ordered Zr0.5Ti0.5Si2 (Amm2, #38)
functional: PBE
lattice constant a: 3.626 Å
lattice constant b: 3.623 Å
lattice constant c: 14.24 Å
density: 4.463 g/cm³
mean distance to the nearest neighbour: 2.544 Å
shortest distance between two atoms: 2.408 Å

MgO (F-43m)
functional: LDA
lattice constant a: 4.524 Å
density: 2.891 g/cm³
mean distance to the nearest neighbour: 1.959 Å
shortest distance between two atoms: 1.959 Å
expt.: MgO (periclase, Fm-3m): density = 3.58 g/cm³ (298 K)